Calculated properties

We ran DFT-r2SCAN on cleavage along a (111) plane doped with Zn at Al sites in Al [Fm3̄m] (zinc sheet concentration 3.63/nm², equivalent to 1 in every 4 primitive planar cells, neutral supercell, split at an interlayer distance of 2.30 Å) and found that its cohesive stress at a rigid separation of 2.2 Å is 2.36 GPa.
We ran DFT-r2SCAN on brittle cleavage parallel to the (100) crystallographic plane of Rh [Fm3̄m] (bulk interplanar distance at the cut d = 1.90 Å) and found that its cohesive stress at a rigid separation of 0.15 Å is 20.6 GPa, its cohesive stress at a rigid separation of 0.3 Å is 31.6 GPa, its cohesive stress at a rigid separation of 0.45 Å is 36.0 GPa, its cohesive stress at a rigid separation of 0.54 Å is 36.5 GPa, its cohesive stress at a rigid separation of 0.6 Å is 36.3 GPa and its cohesive stress at a rigid separation of 0.8 Å is 33.2 GPa.
When cleavage through a sheet of Sn on Fe sites in the (110) plane of Fe [Im-3m] (4.55 Sn per nm² or 1 per 4 primitive cells of the plane, neutral cell, cut between atomic planes 1.97 Å apart) is calculated with DFT-PBEsol, the cohesive stress at a rigid separation of 0.25 Å is 26.4 GPa, the cohesive stress at a rigid separation of 0.45 Å is 32.9 GPa, the cohesive stress at a rigid separation of 0.53 Å is 33.3 GPa, the cohesive stress at a rigid separation of 0.65 Å is 32.5 GPa, the cohesive stress at a rigid separation of 0.9 Å is 27.6 GPa and the cohesive stress at a rigid separation of 1.4 Å is 16.2 GPa.
When cleavage on the (11-20) plane of WC [P-6m2] (WC-type structure, cut between atomic planes 1.46 Å apart, with W and C outermost on both sides) is calculated with DFT-r2SCAN (remark: r2SCAN probably overstates the clean faces' magnetism), the cohesive stress at a rigid separation of 1.05 Å is 50.3 GPa, the cohesive stress at a rigid separation of 1.4 Å is 30.0 GPa, the cohesive stress at a rigid separation of 1.9 Å is 12.4 GPa, the cohesive stress at a rigid separation of 2.6 Å is 4.70 GPa and the cohesive stress at a rigid separation of 3.6 Å is 1.42 GPa.
When brittle cleavage parallel to the (210) crystallographic plane of NaCl [Fm3̄m] (cleaved between atomic layers 1.25 Å apart, each surface terminated by both Na and Cl) is calculated with DFT-r2SCAN, the cohesive stress at a rigid separation of 1.05 Å is 3.44 GPa, the cohesive stress at a rigid separation of 1.4 Å is 2.58 GPa, the cohesive stress at a rigid separation of 1.9 Å is 1.64 GPa, the cohesive stress at a rigid separation of 2.6 Å is 0.74 GPa and the cohesive stress at a rigid separation of 3.6 Å is 0.02 GPa.
We ran DFT-r2SCAN on cleavage along a (111) plane doped with P at Cu sites in Cu [Fm3̄m] (phosphorus sheet concentration 4.52/nm², equivalent to 1 in every 4 primitive planar cells, neutral supercell, split at an interlayer distance of 2.06 Å) and found that its cohesive stress at a rigid separation of 0.25 Å is 15.4 GPa, its cohesive stress at a rigid separation of 0.45 Å is 18.0 GPa, its cohesive stress at a rigid separation of 0.65 Å is 17.0 GPa, its cohesive stress at a rigid separation of 0.9 Å is 14.0 GPa, its cohesive stress at a rigid separation of 1.4 Å is 7.97 GPa and its cohesive stress at a rigid separation of 2.2 Å is 2.78 GPa.
We ran DFT-r2SCAN on brittle cleavage parallel to the (100) crystallographic plane of PbTe [Fm3̄m] (cleaved between atomic layers 3.27 Å apart, each surface terminated by both Pb and Te) and found that its cohesive stress at a rigid separation of 1.4 Å is 1.82 GPa, its cohesive stress at a rigid separation of 1.9 Å is 0.97 GPa, its cohesive stress at a rigid separation of 2.6 Å is 0.36 GPa and its cohesive stress at a rigid separation of 3.6 Å is 0.09 GPa.
We ran DFT-r2SCAN on brittle cleavage parallel to the (110) crystallographic plane of Mo [Im3̄m] (bulk interplanar distance at the cut d = 2.23 Å) and found that its cohesive stress at a rigid separation of 1.4 Å is 23.6 GPa, its cohesive stress at a rigid separation of 1.9 Å is 13.3 GPa, its cohesive stress at a rigid separation of 2.6 Å is 5.27 GPa and its cohesive stress at a rigid separation of 3.6 Å is 1.31 GPa.
When brittle cleavage parallel to the (111) crystallographic plane of MoSi₂ [I4/mmm] (C11b-type, Si/Si cleavage, interplanar distance 0.37 Å at the cut) is calculated with DFT-r2SCAN, the cohesive stress at a rigid separation of 1.4 Å is 19.1 GPa, the cohesive stress at a rigid separation of 1.9 Å is 8.25 GPa, the cohesive stress at a rigid separation of 2.6 Å is 2.72 GPa and the cohesive stress at a rigid separation of 3.6 Å is 0.76 GPa.
We ran DFT-r2SCAN on cleavage along a (0001) plane doped with P at Ru sites in Ru [P6₃/mmc] (phosphorus sheet concentration 3.95/nm², equivalent to 1 in every 4 primitive planar cells, neutral supercell, split at an interlayer distance of 2.13 Å) and found that its cohesive stress at a rigid separation of 2.2 Å is 6.08 GPa.
We ran DFT-PBEsol on brittle cleavage parallel to the (101̄0) crystallographic plane of Co [P6₃/mmc] (bulk interplanar distance at the cut d = 1.42 Å) and found that its cohesive stress at a rigid separation of 1.05 Å is 27.0 GPa, its cohesive stress at a rigid separation of 1.4 Å is 19.3 GPa, its cohesive stress at a rigid separation of 1.9 Å is 10.8 GPa, its cohesive stress at a rigid separation of 2.6 Å is 4.11 GPa and its cohesive stress at a rigid separation of 3.6 Å is 0.65 GPa.
We ran DFT-r2SCAN on cleavage fracture along a (111) sheet of H_i defects in C [Fd3̄m] (18.24 H atoms/nm² (1 per primitive in-plane cell), charge-neutral supercell, cleaved between atomic layers 1.54 Å apart) (remark: the electronic state may change as the cut opens; the guests by themselves already part the crystal) and found that its cohesive stress at a rigid separation of 0.25 Å is 0.75 GPa, its cohesive stress at a rigid separation of 0.45 Å is 0.90 GPa, its cohesive stress at a rigid separation of 0.65 Å is 0.95 GPa, its cohesive stress at a rigid separation of 0.9 Å is 0.83 GPa, its cohesive stress at a rigid separation of 1.4 Å is 0.63 GPa and its cohesive stress at a rigid separation of 2.2 Å is 0.38 GPa.
When brittle cleavage parallel to the (110) crystallographic plane of InSb [F4̄3m] (cleaved between atomic layers 2.32 Å apart, each surface terminated by both In and Sb) is calculated with DFT-r2SCAN, the cohesive stress at a rigid separation of 0.15 Å is 4.46 GPa, the cohesive stress at a rigid separation of 0.3 Å is 7.28 GPa, the cohesive stress at a rigid separation of 0.45 Å is 8.86 GPa, the cohesive stress at a rigid separation of 0.6 Å is 9.53 GPa, the cohesive stress at a rigid separation of 0.69 Å is 9.64 GPa and the cohesive stress at a rigid separation of 0.8 Å is 9.49 GPa.
When brittle cleavage parallel to the (112̄2) crystallographic plane of TaN [P6̄m2] (WC prototype, cleavage across a 1.03 Å interplanar gap, each surface terminated by both Ta and N) is calculated with DFT-r2SCAN, the cohesive stress at a rigid separation of 1.05 Å is 39.5 GPa, the cohesive stress at a rigid separation of 1.4 Å is 20.8 GPa, the cohesive stress at a rigid separation of 1.9 Å is 8.55 GPa, the cohesive stress at a rigid separation of 2.6 Å is 4.11 GPa and the cohesive stress at a rigid separation of 3.6 Å is 1.72 GPa.
When brittle cleavage parallel to the (110) crystallographic plane of MgO [Fm3̄m] (cleaved between atomic layers 1.48 Å apart, each surface terminated by both Mg and O) is calculated with DFT-r2SCAN, the cohesive stress at a rigid separation of 1.05 Å is 27.8 GPa, the cohesive stress at a rigid separation of 1.4 Å is 19.3 GPa, the cohesive stress at a rigid separation of 1.9 Å is 10.5 GPa, the cohesive stress at a rigid separation of 2.6 Å is 4.17 GPa and the cohesive stress at a rigid separation of 3.6 Å is 1.00 GPa.
We ran DFT-r2SCAN on cleavage through a sheet of S on Si sites in the (111) plane of Si [Fd-3m] (1.95 S per nm² or 1 per 4 primitive cells of the plane, neutral cell, cut between atomic planes 2.36 Å apart) and found that its cohesive stress at a rigid separation of 0.25 Å is 18.4 GPa, its cohesive stress at a rigid separation of 0.45 Å is 22.5 GPa, its cohesive stress at a rigid separation of 0.54 Å is 22.8 GPa, its cohesive stress at a rigid separation of 0.65 Å is 22.4 GPa, its cohesive stress at a rigid separation of 0.9 Å is 19.7 GPa and its cohesive stress at a rigid separation of 1.4 Å is 11.5 GPa.